First-principles data

Within DFT-r2SCAN, In2CuNiLa in P4/nmm is found to have a formation energy per atom of -0.37 eV/atom.